| Compound | Space group | System | Theory | Remark | Ionization energy [eV] |
|---|---|---|---|---|---|
| K2Na2ThO4 | #12 | (001)-oriented surface, 14.2 Å thick | DFT (r2SCAN) | - | 2.80 |
| M'-type GdTaO4 | - | (010)-oriented surface, 5.5 Å thick | hybrid DFT (HSE06) | - | 8.55 |
| Ag2PbBr4 | #12 | (010)-oriented surface, 11.2 Å thick | HISS | - | 6.86 |
| SrRuSb2 | #129 | (100)-oriented surface, 4.4 Å thick | DFT-PBEsol | - | 4.06 |
| Rb2CdZn2S4 | #12 | (010)-oriented surface, 7.7 Å thick | r2SCAN+D4 | - | 4.92 |
| Ca2ScOsO6 | P21/c | (010) surface, 11.2 Å film | DFT (r2SCAN) | not the ground state | 4.93 |
| YAgSnTe3 | #11 | (100)-oriented surface, 8.5 Å thick | DFT (r2SCAN) | - | 4.30 |
| Pb4SnS3Se2 | #44 | (010)-oriented surface, 11.9 Å thick | revTPSS | - | 4.32 |
| Rb2ReCl6 | #225 | (111)-oriented surface, 17.2 Å thick | HSEsol | not the ground state | 6.51 |
| In3Ga3STe5 | - | point defect V_Ga^× (next to 1 In and 3 Te) in a sheet, 60 atoms per supercell | DFT (LDA) | doubtful | 5.23 |
| CaY2Se4 | #74 | (110)-oriented surface, 8.7 Å thick | DFT (r2SCAN) | - | 5.39 |
| MgAg2SiS4 | #121 | (100)-oriented surface, 8.2 Å thick | DFT (r2SCAN) | - | 5.83 |
| TiCl2 | #12 | sheet, 2-layer | rev-vdW-DF2 | - | 4.79 |
| CrSeBr | #156 | sheet, 1 ML | rMS-RPBEl | doubtful | 5.71 |
| BiF3 | Pnma | (100) surface, 16.3 Å film | r2SCAN+D4 | - | 7.52 |
| TlInF3 | #12 | (110)-oriented surface, 16.7 Å thick | DFT (r2SCAN) | - | 5.92 |
| BaIrPtO6 | #149 | (11-20)-oriented surface, 7.9 Å thick | hybrid DFT (HSE06) | - | 6.52 |
| LaPtI | #164 | sheet, 2-layer | mBEEF | - | 5.57 |
| laurionite-type SrHOI | - | (010)-oriented surface, 8.4 Å thick | hybrid DFT (HSE06) | - | 5.92 |
| Mg2AgGaSe4 | #121 | (100)-oriented surface, 8.9 Å thick | DFT (r2SCAN) | - | 6.09 |
| Li2PbF6 | #162 | (11-20)-oriented surface, 7.6 Å thick | DFT (LDA) | - | 7.78 |
| BaAu2Si | #141 | (110)-oriented surface, 3.8 Å thick | WC | - | 3.43 |
| HNiOCl | #186 | (11-20)-oriented surface, 8.3 Å thick | HISS | - | 8.39 |
| K2ThAu2Te4 | C2/m | (100) surface, 8.1 Å film | DFT (r2SCAN) | - | 4.46 |
| Ca2SnTe3 | Immm | (100) surface, 8.9 Å film | DFT (LDA) | - | 4.25 |
| MgBi2Te4 | #166 | sheet, 2-layer | HISS | - | 5.42 |
| Cs2UO4 | I4/mmm | (100) surface, 10.9 Å film | r2SCAN+D3(BJ)-ATM | - | 3.45 |
| NaLuSe2 | #166 | (11-20)-oriented surface, 4.0 Å thick | sX-LDA | - | 6.23 |
| GeSe | - | sheet | DFT-PBEsol | doubtful | 5.68 |
| ordered GaAs0.4Sb0.6 | #119 | (100)-oriented surface, 8.4 Å thick | DFT-PBEsol | - | 4.55 |
| B5PAs3Sb | #160 | (11-20)-oriented surface, 6.8 Å thick | r2SCAN+D3(BJ)-ATM | - | 5.38 |
| Fr2Ni3S4 | #69 | (110)-oriented surface, 10.1 Å thick | DFT (r2SCAN) | - | 3.53 |